DFT results

[DFT (r2SCAN)] Zn-for-Ga substitution at a Ga dangling bond with three N back-bonds near the interface of SiO2 on polar GaN surfaces, Ga-face GaN(0001)/SiO2, interface no. 1, 0.7 Å on the GaN side (remark: one site in one model; not checked against measurements): passivation reaction energy (negative if exothermic) exchanging atoms with hcp Zn and α-Ga (Fermi level at mid-gap of GaN) = 0.52 eV